First-principles data

crystal, space group, case, method, remark, net moment [μB per atom]
Ni3Ca, "R-3m, No. 166", -, DFT (r2SCAN), doubtful, 0.2
InCe2, "P63/mmc, No. 194", -, hybrid DFT (HSE06), -, 1.0
Au2U(10-10) slab, "P6/mmm, No. 191", 16.6 Å film, DFT (PBEsol), not the ground state, 0.9
UCu2Ge2, I4/mmm, "(100) surface, 4.0 Å film", hybrid DFT (HSE06), -, 0.6
PtCo3(100) slab, "I4/mmm, No. 139", 5.4 Å film, HSEsol, "doubtful: the cells may be in different spin or electronic states, so their differences needn't come from the stated change", 1.7
CoRh2, "P-3m1, No. 164", -, DFT (r2SCAN), -, 0.8
Cu2NiRh, "R-3m, No. 166", -, MS-B86bl, -, 0.2
Mn4CoAl5, P4/mmm, "(110) surface, 3.9 Å film", DFT (PBEsol), -, 1.1
Fe12GaGe3, Imm2, -, DFT (PBEsol), -, 1.6
CuGdS2(110) slab, "P21/c, No. 14", 9.3 Å film, DFT (PBEsol), -, 1.8
ULi2Te3, "C2/m, No. 12", -, r2SCAN+SOC, -, 0.3
CrMoW2N4, "P-62m, No. 189", -, DFT (PBEsol), -, 0.0
Al2FeLiO6(010) slab, "C2/m, No. 12", 16.8 Å film, DFT (PBEsol), not the ground state, 0.3
MoHfV2O8, "Cmm2, No. 35", -, DFT (LDA), -, 0.2
Cu2PtNi5Fe4, "I4/mmm, No. 139", -, DFT (PBEsol), -, 1.1
Cu2Ni3Co, -, "slab cut parallel to the (0001) plane, about 12 Å thick, with Pt for the outermost Ni", MGGAC, -, 0.5